Simulation summary

## tetragonal (P42/nmc) phase of ZrO<sub>2</sub> doped with Yb on 12.5% of cation sites, with 3.12% of the O sites vacant for charge compensation, 0 GPa, Zr<sub>28</sub>Yb<sub>4</sub>O<sub>62</sub> quasirandom supercell, single configuration
GGA-PBEsol results
remark: not checked against measurements
shortest edge of the pseudocubic cell: 5.097 Å
middle edge of the pseudocubic cell: 5.104 Å
longest edge of the pseudocubic cell: 5.134 Å

## tetragonal (P42/nmc) HfO2 with La on 12.5% of the cation sites and Ta on 12.5% of the cation sites, stress-free, one quasi-random Hf24La4Ta4O64 cell
GGA-PBEsol results
remark: not checked against measurements; the tetragonal cell is distorted, and is tetragonal only on average
shortest edge of the pseudocubic cell: 5.120 Å
middle edge of the pseudocubic cell: 5.135 Å
longest edge of the pseudocubic cell: 5.246 Å

## antipolar orthorhombic (Pbca) Hf0.5Zr0.5O2 with Ga on 3.12% of the cation sites, Sc on 3.12% of the cation sites and compensating vacancies on 1.56% of the O sites, stress-free, one quasi-random Hf15Zr15GaScO63 cell
r²SCAN+rVV10 results
remark: not checked against measurements
shortest edge of the pseudocubic cell: 5.008 Å
middle edge of the pseudocubic cell: 5.068 Å
longest edge of the pseudocubic cell: 5.226 Å

## Al,Ge-codoped t-ZrO<sub>2</sub> (P42/nmc) with 6.25% Al and 3.12% Ge on the cation sublattice and 1.56% of O sites vacant for charge compensation, 0 GPa, Zr<sub>29</sub>Al<sub>2</sub>GeO<sub>63</sub> quasirandom supercell, single configuration
GGA-PBEsol results
remark: not checked against measurements
shortest edge of the pseudocubic cell: 5.062 Å
middle edge of the pseudocubic cell: 5.068 Å
longest edge of the pseudocubic cell: 5.163 Å

## non-polar orthorhombic (Pbcn) HfO2 with Al on 6.25% of the cation sites and compensating vacancies on 1.56% of the O sites, clamped to the polar phase's (001) plane at -3% biaxial strain, in its own lowest orientation, one quasi-random Hf30Al2O63 cell
GGA-PBEsol results
remark: not checked against measurements
shortest edge of the pseudocubic cell: 4.848 Å
middle edge of the pseudocubic cell: 5.062 Å
longest edge of the pseudocubic cell: 5.742 Å

## Ti:Hf<sub>0.5</sub>Zr<sub>0.5</sub>O<sub>2</sub> in the antipolar Pbca phase, 25 cation% Ti, 0 GPa, Hf<sub>12</sub>Zr<sub>12</sub>Ti<sub>8</sub>O<sub>64</sub> quasirandom supercell, single configuration
r²SCAN+rVV10 results
remark: not checked against measurements
shortest edge of the pseudocubic cell: 4.930 Å
middle edge of the pseudocubic cell: 5.001 Å
longest edge of the pseudocubic cell: 5.172 Å

## Al-substituted polar orthorhombic Hf<sub>0.5</sub>Zr<sub>0.5</sub>O<sub>2</sub> with Al on 6.25% of cation sites and 1.56% of the O sites vacant to compensate it, polar-phase (001) in-plane lattice, ε<sub>∥</sub> = -3%, this phase in its lowest-energy epitaxial orientation, single quasirandom Hf<sub>15</sub>Zr<sub>15</sub>Al<sub>2</sub>O<sub>63</sub> supercell
r²SCAN results
remark: not checked against measurements
shortest edge of the pseudocubic cell: 4.879 Å
middle edge of the pseudocubic cell: 5.103 Å
longest edge of the pseudocubic cell: 5.315 Å

## antipolar orthorhombic (Pbca) HfO2 with C on 12.5% of the cation sites, stress-free, one quasi-random Hf28C4O64 cell
r²SCAN results
remark: not checked against measurements
shortest edge of the pseudocubic cell: 5.044 Å
middle edge of the pseudocubic cell: 5.077 Å
longest edge of the pseudocubic cell: 5.237 Å

## ZrO<sub>2</sub> with the antipolar Pbca structure, epitaxially strained to the (111) plane of the polar phase at +2% biaxial strain, in its own lowest-energy orientation
r²SCAN results
remark: not checked against measurements
shortest edge of the pseudocubic cell: 5.098 Å
middle edge of the pseudocubic cell: 5.135 Å
longest edge of the pseudocubic cell: 5.318 Å

## Zr-doped orthorhombic Pbcn HfO<sub>2</sub> with 25% of cation sites doped, 0 GPa, Hf<sub>24</sub>Zr<sub>8</sub>O<sub>64</sub> quasirandom supercell, single configuration
DFT-LDA results
shortest edge of the pseudocubic cell: 4.907 Å
middle edge of the pseudocubic cell: 5.146 Å
longest edge of the pseudocubic cell: 5.631 Å

## silicon-doped HfO<sub>2</sub> in the polar Pca2_1 phase, Si on 6.25% of cation sites, polar-phase (111) in-plane lattice, ε<sub>∥</sub> = -2%, this phase in its lowest-energy epitaxial orientation, single quasirandom Hf<sub>30</sub>Si<sub>2</sub>O<sub>64</sub> supercell
GGA-PBEsol results
remark: not checked against measurements
shortest edge of the pseudocubic cell: 4.953 Å
middle edge of the pseudocubic cell: 4.981 Å
longest edge of the pseudocubic cell: 5.242 Å

## P21/c monoclinic HfO<sub>2</sub> with cation-site Sc (12.5%) and anion-site F (6.25%), 0 GPa, Hf<sub>28</sub>Sc<sub>4</sub>O<sub>60</sub>F<sub>4</sub> quasirandom supercell, single configuration
DFT-LDA results
remark: not checked against measurements
shortest edge of the pseudocubic cell: 5.058 Å
middle edge of the pseudocubic cell: 5.127 Å
longest edge of the pseudocubic cell: 5.222 Å

## antipolar o-ZrO<sub>2</sub> (Pbca) with 3.12% Pb cation substitution compensated by 1.56% vacancies on the O sublattice, 0 GPa, Zr<sub>31</sub>PbO<sub>63</sub> quasirandom supercell, single configuration
r²SCAN results
remark: not checked against measurements
shortest edge of the pseudocubic cell: 5.041 Å
middle edge of the pseudocubic cell: 5.120 Å
longest edge of the pseudocubic cell: 5.285 Å

## tetragonal P42/nmc HfO<sub>2</sub> with Si substituting 3.12% of the cations, 0 GPa, Hf<sub>31</sub>SiO<sub>64</sub> quasirandom supercell, single configuration
HSE results
remark: not checked against measurements; the tetragonal cell is distorted, and is tetragonal only on average
shortest edge of the pseudocubic cell: 5.055 Å
middle edge of the pseudocubic cell: 5.081 Å
longest edge of the pseudocubic cell: 5.210 Å

## monoclinic (P21/c) ZrO2 with Sc on 6.25% of the cation sites and compensating vacancies on 1.56% of the O sites, clamped to the polar phase's (001) plane at +3% biaxial strain, in its own lowest orientation, one quasi-random Zr30Sc2O63 cell
DFT-LDA results
remark: not checked against measurements
shortest edge of the pseudocubic cell: 5.067 Å
middle edge of the pseudocubic cell: 5.166 Å
longest edge of the pseudocubic cell: 5.357 Å

## tetragonal (P42/nmc) phase of ZrO<sub>2</sub> doped with Sr on 3.12% of cation sites, with 1.56% of the O sites vacant for charge compensation, polar-phase (001) in-plane lattice, ε<sub>∥</sub> = 0%, this phase in its lowest-energy epitaxial orientation, single quasirandom Zr<sub>31</sub>SrO<sub>63</sub> supercell
r²SCAN results
remark: not checked against measurements; the tetragonal cell has distorted in this method
shortest edge of the pseudocubic cell: 5.078 Å
middle edge of the pseudocubic cell: 5.131 Å
longest edge of the pseudocubic cell: 5.297 Å

## nonpolar Pbcn phase of HfO<sub>2</sub> with 3.12% cation-site Sc and 1.56% anion-site F substitution, 0 GPa, Hf<sub>31</sub>ScO<sub>63</sub>F quasirandom supercell, single configuration
GGA-PBEsol results
remark: not checked against measurements
shortest edge of the pseudocubic cell: 4.904 Å
middle edge of the pseudocubic cell: 5.202 Å
longest edge of the pseudocubic cell: 5.716 Å

## antipolar o-HfO<sub>2</sub> (Pbca) with 3.12% Mg cation substitution compensated by 1.56% vacancies on the O sublattice, polar-phase (001) in-plane lattice, ε<sub>∥</sub> = -2%, this phase in its lowest-energy epitaxial orientation, single quasirandom Hf<sub>31</sub>MgO<sub>63</sub> supercell
r²SCAN+rVV10 results
remark: not checked against measurements
shortest edge of the pseudocubic cell: 4.915 Å
middle edge of the pseudocubic cell: 5.118 Å
longest edge of the pseudocubic cell: 5.224 Å

## tetragonal (P42/nmc) Hf0.5Zr0.5O2 with Lu on 6.25% of the cation sites and compensating vacancies on 1.56% of the O sites, clamped to the polar phase's (001) plane at -2% biaxial strain, in its own lowest orientation, one quasi-random Hf15Zr15Lu2O63 cell
r²SCAN+rVV10 results
remark: not checked against measurements
shortest edge of the pseudocubic cell: 4.950 Å
middle edge of the pseudocubic cell: 5.117 Å
longest edge of the pseudocubic cell: 5.150 Å

## W-substituted HfO<sub>2</sub> in the antipolar orthorhombic Pbca structure with 6.25% dopant and 3.12% compensating vacancies, both on the cation sublattice, 0 GPa, Hf<sub>29</sub>W<sub>2</sub>O<sub>64</sub> quasirandom supercell, single configuration
r²SCAN+rVV10 results
remark: not checked against measurements
shortest edge of the pseudocubic cell: 4.974 Å
middle edge of the pseudocubic cell: 5.038 Å
longest edge of the pseudocubic cell: 5.207 Å

## antipolar orthorhombic (Pbca) Hf0.5Zr0.5O2 with Ga on 6.25% of the cation sites and compensating vacancies on 1.56% of the O sites, clamped to the polar phase's (001) plane at +2% biaxial strain, in its own lowest orientation, one quasi-random Hf15Zr15Ga2O63 cell
DFT-LDA results
remark: not checked against measurements
shortest edge of the pseudocubic cell: 4.880 Å
middle edge of the pseudocubic cell: 5.085 Å
longest edge of the pseudocubic cell: 5.289 Å

## Ga/Nb co-doped tetragonal ZrO<sub>2</sub> (P42/nmc) with 3.12% Ga and 3.12% Nb on the cation sites, 0 GPa, Zr<sub>30</sub>GaNbO<sub>64</sub> quasirandom supercell, single configuration
GGA-PBEsol results
remark: not checked against measurements
shortest edge of the pseudocubic cell: 5.060 Å
middle edge of the pseudocubic cell: 5.064 Å
longest edge of the pseudocubic cell: 5.183 Å

## antipolar Pbca ZrO<sub>2</sub> co-doped with 3.12% La and 3.12% Ga on the cation sublattice and charge-compensated by 1.56% vacancies on the O sublattice, 0 GPa, Zr<sub>30</sub>LaGaO<sub>63</sub> quasirandom supercell, single configuration
DFT-LDA results
remark: not checked against measurements
shortest edge of the pseudocubic cell: 4.990 Å
middle edge of the pseudocubic cell: 5.043 Å
longest edge of the pseudocubic cell: 5.207 Å

## monoclinic (P21/c) Hf0.5Zr0.5O2 with C on 12.5% of the cation sites, stress-free, one quasi-random Hf14Zr14C4O64 cell
HSE results
remark: not checked against measurements
shortest edge of the pseudocubic cell: 5.136 Å
middle edge of the pseudocubic cell: 5.209 Å
longest edge of the pseudocubic cell: 5.339 Å

## tetragonal (P42/nmc) ZrO2 with Cd on 3.12% of the cation sites and compensating vacancies on 1.56% of the O sites, stress-free, one quasi-random Zr31CdO63 cell
r²SCAN results
remark: not checked against measurements
shortest edge of the pseudocubic cell: 5.100 Å
middle edge of the pseudocubic cell: 5.100 Å
longest edge of the pseudocubic cell: 5.219 Å

## P21/c-phase Hf<sub>0.5</sub>Zr<sub>0.5</sub>O<sub>2</sub> doped with silicon (3.12% of cations) and containing uncompensated oxygen vacancies (1.56% of oxygen sites), 0 GPa, Zr<sub>16</sub>Hf<sub>15</sub>SiO<sub>63</sub> quasirandom supercell, single configuration
r²SCAN+rVV10 results
remark: not checked against measurements
shortest edge of the pseudocubic cell: 5.090 Å
middle edge of the pseudocubic cell: 5.184 Å
longest edge of the pseudocubic cell: 5.284 Å

## t-ZrO<sub>2</sub> (space group P42/nmc) with uncompensated vacancies on 3.12% of the O sublattice, pseudomorphic to the polar phase's (111) plane biaxially strained by +2%, adopting its own minimum-energy orientation, Zr<sub>32</sub>O<sub>62</sub> cell
r²SCAN+rVV10 results
remark: not checked against measurements
shortest edge of the pseudocubic cell: 5.109 Å
middle edge of the pseudocubic cell: 5.110 Å
longest edge of the pseudocubic cell: 5.238 Å

## tetragonal HfO<sub>2</sub> (P42/nmc), epitaxially strained to the (101) plane of the polar phase at +1% biaxial strain, in its own lowest-energy orientation
r²SCAN+rVV10 results
remark: not checked against measurements
shortest edge of the pseudocubic cell: 5.048 Å
middle edge of the pseudocubic cell: 5.069 Å
longest edge of the pseudocubic cell: 5.187 Å

## tetragonal (P42/nmc) ZrO2 with La on 12.5% of the cation sites and compensating vacancies on 3.12% of the O sites, with the dopants filling adjacent cation planes in turn, normal to the polar phase's b axis, stress-free, Zr28La4O62 cell
HSE results
remark: not checked against measurements; the tetragonal cell is distorted, and is tetragonal only on average
shortest edge of the pseudocubic cell: 5.157 Å
middle edge of the pseudocubic cell: 5.177 Å
longest edge of the pseudocubic cell: 5.205 Å

## antipolar orthorhombic (Pbca) ZrO2 with Ce on 6.25% of the cation sites, clamped to the polar phase's (111) plane at -2% biaxial strain, in its own lowest orientation, one quasi-random Zr30Ce2O64 cell
r²SCAN+rVV10 results
remark: not checked against measurements
shortest edge of the pseudocubic cell: 5.035 Å
middle edge of the pseudocubic cell: 5.072 Å
longest edge of the pseudocubic cell: 5.238 Å

## tetragonal P42/nmc HfO<sub>2</sub> with Si substituting 9.38% of the cations, 0 GPa, Hf<sub>29</sub>Si<sub>3</sub>O<sub>64</sub> quasirandom supercell, single configuration
r²SCAN+rVV10 results
remark: not checked against measurements; the tetragonal cell is distorted, and is tetragonal only on average
shortest edge of the pseudocubic cell: 5.009 Å
middle edge of the pseudocubic cell: 5.017 Å
longest edge of the pseudocubic cell: 5.218 Å

## antipolar orthorhombic (Pbca) HfO2 with Si on 3.12% of the cation sites and uncompensated vacancies on 1.56% of the O sites, stress-free, one quasi-random Hf31SiO63 cell
DFT-LDA results
remark: not checked against measurements
shortest edge of the pseudocubic cell: 4.942 Å
middle edge of the pseudocubic cell: 5.010 Å
longest edge of the pseudocubic cell: 5.179 Å